DFT results

r²SCAN+rVV10 with HSE06 band edges gives a NiTe2 (0001)/Si (111) Schottky contact (remark: this method failed a lab check: a barrier's change between two metals on one substrate) an electron Schottky barrier of 0.14 eV and a hole Schottky barrier of 0.97 eV.